With PBEsol, we obtain for Cs2NiAl4Si2 in I4/mmm a bulk modulus B_0 of 17 GPa.